DFT results

Within RPBE//r2SCAN+rVV10, the reaction H2S(g) → S(surface) + H2(g) on Ir(100) + 3.4 S/nm² (adsorbed on the bare surface) (1.18 nm² slab cell) (remark: r2SCAN+rVV10 missed its lab check) is found to have an integral reaction energy at this coverage, averaged from zero coverage of -2.26 eV.
Within r²SCAN, a Ga atom (bonded to 4 O at 1.83 to 1.99 Å) in amorphous 3:1:1 indium-gallium-zinc oxide (melt-quench model no. 7, without defects) (remark: such values missed their lab check; a learned potential made the glass) is found to have a quadrupole interaction constant C_Q of the ⁷¹Ga nucleus of 20.5 MHz and an asymmetry parameter η of the electric field gradient tensor of 0.34.
The reaction H* + H* → H2(g) (recombinative desorption) at two bonded surface atoms (Ga-H and As-H) on otherwise clean GaAs(110), strained by −3.0% in its plane (1.27 nm² cell) was studied in HSE06-D3(BJ)//r2SCAN+rVV10 (remark: r2SCAN+rVV10 missed its lab check on barriers; a higher saddle may lie on the way), where its forward reaction barrier, Ea,fwd equals 1.40 eV and its reverse reaction barrier relative to the adsorbed product state equals 1.34 eV.
Within optB88-vdW//rev-vdW-DF2, the reaction Ru(EtCp)(dmpd)* → Ru(cyclo[C(CH2CH3)CCHCHCH])(dmpd)* + H* on Ru(10-15) precovered with 5.9 CO per nm² (1.69 nm² cell, dmpd: 2,4-dimethylpentadienyl) (remark: the same calculation in rev-vdW-DF2 missed its lab check on clean surfaces' barriers; the barrier may be too high, as the path starts above the reactants' lowest state) is found to have an intrinsic activation energy of the surface step, from the adsorbed reactant of 1.72 eV.
Within GGA-PBEsol, the band of the O-H stretch of OH bonded to Ga (one mode per cell) at the reacting site after the step O-HfCl3* + H2O → O-HfCl2(OH)* + HCl (earlier: HfCl4 binds at O-H and loses Cl as HCl) on amorphous InGaZnO4 surface with 6.9 OH groups per nm² (1.2 nm² per periodic cell) (remark: not checked against measurements; one small patch, and a learned potential made the glass; other bonds also changed, which the equation doesn't show; the product may have lower forms) is found to have an infrared intensity per cell for polarization perpendicular to the surface of 14 km/mol.
A Cl atom (in Cl2MoO; bonded to Mo, and to Rh of the surface) of reacted MoOCl4 (split into Cl2MoO (on Rh) and 2 × Cl (on Rh)) on bare Rh(111) (coverage 1.01 per nm²) was studied in PBEsol ΔSCF on r2SCAN+rVV10 geometries (remark: not checked against measurements; other products may be lower), where its ΔBE(Cl 2p3/2) vs. Cl bonded to Mo in MoOCl4(g) (adsorbate-free surface work function Φ added) equals -1.74 eV.
an additional lithium atom in the amorphous W39Si23N38 matrix (starting positions at the largest voids, after relaxation, mean over sites) was studied in r²SCAN (remark: a learned potential made the glass), where its QB(Li), relaxed site equals 0.87 e, its Li Bader volume at the local minimum equals 3.1 Å^3, its magnetic moment of Li at its equilibrium site equals 0 Bohr magnetons and its nearest-neighbor distance of Li in the relaxed structure equals 1.95 angstrom.
Within r²SCAN, 3C-SiC (F-43m) with Tl on 6.25% of the C sites (3.0×10²¹ cm⁻³) (periodic array of neutral dopants, at the undoped r2SCAN lattice, no spin-orbit coupling) (remark: not checked against measurements; one dopant per cell can't show mixed charge states) is found to have a ratio of free-carrier concentration in the host bands to dopant concentration of 0.00.
Within r2SCAN ΔSCF on r2SCAN+rVV10 geometries, a surface Hf atom (bonded to 6 O, and to Cl of the adsorbate; 1.8 Å below the adsorbate-free surface's top heavy atom) beside intact adsorbed SiMe2Cl2 on hydroxyl-covered monoclinic HfO2(-111) with OH densities of 2.3 nm⁻² (terminal) and 2.3 nm⁻² (bridging) (at a coverage of 0.76/nm²) (remark: its lab check passed, but had no case like this; partly dissociated, with a bond stretched by over 18%; at best metastable, as a reacted form is lower; less sure for a transition metal in a compound) is found to have a Hf 4f7/2 relative binding energy (substrate line set to zero) of 0.09 eV, an initial-state term of ΔEB(Hf 4f7/2) relative to the substrate line of 0.07 eV and a ΔBE_final(Hf 4f7/2) vs. substrate peak of 0.02 eV.
Within r²SCAN, a Ga atom (bonded to 5 O at 1.87 to 2.30 Å) in Ga-Zn-O in the amorphous phase (Ga:Zn at. ratio 1:5) (melt-quench model no. 7, without defects) (remark: such values missed their lab check; a learned potential made the glass; the sign means little, as η is near 1) is found to have a quadrupole interaction constant C_Q of the ⁷¹Ga nucleus of -14.9 MHz and an asymmetry parameter η of the electric field gradient tensor of 0.93.
Within HSE, interstitial O near the interface of SiO2 on the polar faces of 4H-SiC (3.1 Å into the amorphous SiO2 from interface 1, the Si face, (0001), of 4H-SiC against SiO2, bonded to 1 O + 1 Si at charge 0, bonded to 2 Si at charge -2) (remark: one site in one model; this method missed its lab check; includes rebonding) is found to have a mass-weighted atomic displacement on charge capture or emission, ΔQ (0/-2) of 13.1 amu^½ Å.
Within HSE06-D3(BJ) on r2SCAN+rVV10 geometries, a bilayer of WSiGeN4 (N-Ge-N-W-N-Si-N from the bottom) on WSi2N4 sliding from AbBcBbA BaAcAaB to AbBcBbA CbBaBbC stacking (site order bottom to top, uppercase = anion, coherently strained layers) (remark: not checked against measurements) is found to have a change in the electrostatic potential step (top vacuum minus bottom vacuum) of -83.7 mV and a 2D switchable OOP polarization (half the absolute change in dipole moment per area) of 0.371 pC/m.
Within r2SCAN on HSE06 geometries, Mg on In's site next to P on In's site in zinc-blende InP in F-43m (charge 0, spin 1/2, about C1 symmetry, nucleus: Mg with 4 P at 2.50 to 2.64 Å, part of the defect, 4.78 Å from the atom with the most spin) (remark: the isotropic part lacks core polarization) is found to have an isotropic HFCC of magnesium-25 of 0.38 MHz and a ²⁵Mg axial hyperfine parameter b (A∥ = a + 2b) of -0.03 MHz.
A Cd dopant on a Ga site adjacent to a Mg dopant on a Ga site (Cd_Ga–Mg_Ga) in GaN (charge 0, spin 1, about Cs symmetry, nucleus: Ga with 4 N at 1.93 to 1.96 Å, 5.2 Å from the atom with the most spin) was studied in PBEsol on HSE06 geometries, where its e²qQ/h for ⁶⁹Ga equals 6.75 MHz and its site spin magnetisation (Voronoi-cell integration) equals 0.002 electrons.
Vacancy-mediated Zn diffusion in MoN in Pnma (substituting for Mo, with an Mo vacancy partner, cell setting b < c < a) was studied in PBEsol on r2SCAN geometries (remark: not checked against measurements; the perfect host can distort, which makes this less sure; a structure wasn't relaxed in its final electronic state; activation energies built on it missed their lab check), where its migration energy along [010] equals 3.35 eV, its upper bound on the migration barrier within the (100) plane equals 3.42 eV, its upper bound on the barrier to 3D long-range migration, Em equals 3.75 eV and its peak energy of the highest impurity–vacancy exchange step, measured from the most strongly bound impurity–vacancy pair equals 0.26 eV.
Ge replacing Al at the (112)[1-10] STGB in θ-CuAl2 (segregation site: most compressed Al, boundary area per solute atom = 0.83 nm²) was studied in r²SCAN (remark: not checked against measurements), where its ΔE_seg from a substitutional site in bulk CuAl2 (negative = attractive) equals 0.37 eV.
Within PBE0-D3(BJ)//ωB97X-D3(BJ), the product complex of the gas-phase abstraction Rh(cod)Cp + F → Rh(cyclo[CH2CH2CHCHCH2CHCHCH])Cp + HF (doublet; cod: 1,5-cyclooctadiene) (remark: not checked against measurements) is found to have an enthalpy relative to the separated reactants at 298 K of -224.4 kJ mol⁻¹.
fluorine transfer from adsorbed SiF2CH3 to the Si-terminated HfSi(210) surface (b < c < a setting) to form adsorbed SiFCH3 was studied in RPBE//rev-vdW-DF2, where its intrinsic activation energy of the surface step, from the adsorbed reactant equals 0.19 eV.
Within optB88-vdW//rev-vdW-DF2, the reaction Si3H8* → SiH3SiH2SiH2* + H* on Co/Si-terminated CoSi(100) precovered with 1.9 (Cp) per nm² (slab cell with a surface area of 1.56 nm²) (remark: not checked against measurements; an adsorbate has partly split; an adsorbed state may be short-lived; it may split as it lands) is found to have an energy of reaction with all species adsorbed separately of -0.32 eV.
the reaction ZrCpCl3* → ZrCpCl2* + Cl* on Al-terminated D023-ZrAl3(110) was studied in rev-vdW-DF2, where its transition-state Zr–Cl bond length for the bond being broken equals 3.22 angstrom, its ν_imag of the transition state (magnitude, slab frozen) equals 86 cm⁻¹, its net QTAIM charge on the adsorbate in the transition state equals -1.18 e and its zero-point vibrational energy correction to the forward reaction barrier equals -0.01 eV.
A C atom (in C6H14O3V; bonded to H, O and 2 C; one of 2 alike) of the adsorbed product of the step Si-H* + VO(OiPr)3 → Si-VO(OiPr)2* + iPrOH on 2×1-reconstructed Si(100) slab with both atoms of every dimer singly H-terminated (at a coverage of 0.85/nm²) was studied in HSE06 ΔSCF on r2SCAN+rVV10 geometries (remark: its lab check passed, but had no case like this; the product may have lower forms), where its C 1s binding energy (referenced to the vacuum level of the adsorbate-free surface, calibrated to one measured line) equals 291.26 eV.
Within r2SCAN+rVV10, a capacitor stack at 0 V (film: wurtzite Zn0.67Mg0.33O (0001), both electrodes: Zr (0001)) (8 cation planes thick, ordered alloy with zigzag chains of the rarer cation, hcp Zr strained to fit the film, single domain, at the interface that the polarization points away from) (remark: not checked against measurements; an interface reacted) is found to have a density of atomic contacts across the interface between film-side Mg and electrode-side Zr of 11.0 per nm², a length of the shortest contact between magnesium in the film and zirconium in the electrode of 3.02 angstrom and an avg. contact length, film Mg to electrode Zr of 3.03 angstrom.
Within HSE, a Ca dopant on an Al site adjacent to a Zr dopant on an Al site (Ca_Al–Zr_Al) in α-Al2O3 (charge -1, spin 1/2, about C3 symmetry, nucleus: O with 2 Al at 1.81 to 1.82 Å, 1 Zr at 2.14 Å and 1 Ca at 2.29 Å, 2.14 Å from the atom with the most spin, mean of 3 alike) is found to have a ¹⁷O A-tensor eigenvalue of smallest magnitude of 1.45 MHz, an oxygen-17 hyperfine interaction tensor eigenvalue with the middle absolute value of 1.86 MHz, a largest-magnitude principal value of the ¹⁷O hyperfine tensor of -7.33 MHz and an A_iso^core(¹⁷O) of 1.45 MHz.
Within RPBE on rescaled PBEsol geometries, the (223) facet of Co in Fm-3m (vicinal to (111), no surface reconstruction) (remark: not checked against measurements) is found to have an electron work function of 4.5 eV. Measurements on Co (fcc, Fm-3m) find a work function of 5 eV.